Crystal, System, Method, Remark, Result
the reaction CoCl* + H* → Co* + HCl* on Co(0001), -, optB88-vdW//rev-vdW-DF2, "the same calculation in rev-vdW-DF2 missed its lab check; probably too high; no saddle, and the path may rise further", "activation energy along the proposed path, from separately adsorbed reactants 1.88 eV"
SiH3 adsorbed on the Mo(110) surface precovered with 10.7 × 10^14 O atoms/cm², lateral cell area: 1.12 nm², r2SCAN+rVV10//rev-vdW-DF2, "the same calculation in rev-vdW-DF2 missed its lab check on clean surfaces; the layer rearranges into a higher form than its reference, and a lower one may exist; an adsorbed state may be short-lived; the layer has a lower arrangement that the search missed", formation energy referenced to gas-phase SiH4 and H2 -1.44 eV; ΔΔE_ads vs. clean surface (positive = weaker binding) 0.92 eV